Calculated properties

A (010) slab of HfPdSi (P2_1/m) (film 3.9 angstroms in thickness) was studied in DFT-r2SCAN, where its ionization potential equals 4.6 eV. A (001) slab of LiO (lithium peroxide) (Pnma) (film 6.2 angstroms in thickness) was studied in HISS, where its ionization potential equals 5.6 eV. A (100) slab of Cs2PdHgCl6 (I4/mmm) (film 11.1 angstroms in thickness) was studied in DFT-HSE06, where its ionization potential equals 7.0 eV. A (010) slab of CuCd2GaS4 (Cm) (film 5.8 angstroms in thickness) was studied in HSE03, where its ionization potential equals 5.6 eV. Within HISS+SOC, a (100) slab of ordered In0.2Ga0.8As0.2Sb0.8 (Imm2) (film 6.5 angstroms in thickness) is found to have an ionization potential of 5.2 eV. A (001)-cut slab of Y2O3 (yttrium oxide) (ca. 13 Å thick, outermost yttrium exchanged for scandium) was studied in DFT-r2SCAN, where its ionization potential equals 5.7 eV. A two-dimensional (2D) nanosheet of CaSn2S5 (Pmmn) (3-layer) was studied in r2SCAN+D3(BJ), where its ionization potential equals 6.6 eV. Within DFT-PBEsol, a (010) slab of lithium azide (LiN3) (film 8.2 angstroms in thickness) is found to have an ionization potential of 5.8 eV. A (11-20) slab of LuCuSi (P6_3/mmc) (film 4.1 angstroms in thickness) was studied in DFT-PBEsol, where its ionization potential equals 4.1 eV. The (100) surface of BaSr2CaSb2O (I4mm) (4.9 Å film) was studied in DFT-PBEsol, where its ionization potential equals 2.6 eV. Within LDA+U, Sc replacing Np in a sheet of NpSeO5 (1-in-4 replacement) is found to have an ionization potential of 7.7 eV. A (100) slab of CaB2C2 (I4/mcm) (film 5.3 angstroms in thickness) was studied in HSE12, where its ionization potential equals 5.3 eV. Within optB86b-vdW, a (10-10) slab of PbSe (lead selenide) (P6_3/mmc) (film 14.6 angstroms in thickness) is found to have an ionization potential of 4.8 eV. A sheet of Ca2CdI6 (C2/m) (3 layers) was studied in r2SCAN+D3(BJ), where its ionization potential equals 6.9 eV. Within rVV10, a sheet of As2O3 (C2) (1 layer) is found to have an ionization potential of 6.2 eV. A (100) slab of Rb2PdH4 (P4_2/mnm) (film 14.5 angstroms in thickness) was studied in AM05, where its ionization potential equals 4.1 eV. A (110) slab of InGaAlP3 (Cmc2_1) (film 11.6 angstroms in thickness) was studied in DFT-HSE06, where its ionization potential equals 5.9 eV. Within DFT-HSE06, a (11-20) slab of AlBN2 (R3m) (film 8.5 angstroms in thickness) is found to have an ionization potential of 5.8 eV. Within HSEsol, a (100) slab of ordered Hg0.2Zn0.8Te (I-4m2) (film 6.5 angstroms in thickness) is found to have an ionization potential of 5.6 eV. A two-dimensional (2D) nanosheet of ordered In2SSe1.5Te0.5 (Pm) (2-layer) was studied in HSE06+D3 (remark: doubtful), where its ionization potential equals 6.2 eV. The (11-20) surface of Mg2Cd3S4Te (R3m) (6.3 Å film) was studied in DFT-HSE06, where its ionization potential equals 6.2 eV. Cd replacing Ga (site 4 of 6) in a sheet of Ga3SeS2 (1-in-18 replacement) was studied in DFT-PBEsol, where its ionization potential equals 5.7 eV. The (100) surface of SnGeO4 (I41md) (9.8 Å film) was studied in TM, where its ionization potential equals 7.2 eV. Within DFT-r2SCAN, the (11-20) surface of AgF2H (R-3m) (5.5 Å film) is found to have an ionization potential of 6.0 eV.